Simulation summary

At the r²SCAN level, Y2CoGe3 in Cm shows a density ρ of 6.577 g/cc, an average nearest-neighbor distance of 2.528 Å, a lattice parameter a of 10.50 Å, a lattice parameter b of 4.155 Å, a c-axis length of 6.957 Å and a ∠(a, c) of the conventional cell of 130.8 degrees.